DFT results

We ran r2SCAN+D4 on B3ON2F (Pnma) and found that its computed band gap is 5.63 eV. We ran HSE06 on MgAl2SnN4 (P-421c) and found that its computed band gap is 3.06 eV. When ordered Hf0.25Ti0.75C (Pm-3m) is calculated with r2SCAN+rVV10, the computed band gap is 0.00 eV. We ran an optimally tuned hybrid with spin-orbit coupling on TiTl2O3 (Pnma) and found that its computed band gap is 3.08 eV. We ran HSE06 on Rb2TeCl4 (I4/mmm) and found that its computed band gap is 3.07 eV. We ran HSE06 on AlMn4Cu7CaGe3Se16 (P1) and found that its computed band gap is 1.43 eV. When BaH2S4 (P2_1) is calculated with an optimally tuned hybrid with spin-orbit coupling, the computed band gap is 3.48 eV. When Mg5ZnO6 (C2/m) is calculated with HSE06, the computed band gap is 5.55 eV. When FeMoGe (F-43m) is calculated with r²SCAN, the computed band gap is 0.05 eV. We ran HSE06 on Ga2GeS (I-42d) and found that its computed band gap is 1.57 eV. We ran r²SCAN on NbHfO4 (P2_12_12) and found that its computed band gap is 0.00 eV. When CsLu2CuTeSe3 (Cmcm) is calculated with an optimally tuned hybrid with spin-orbit coupling, the computed band gap is 2.34 eV.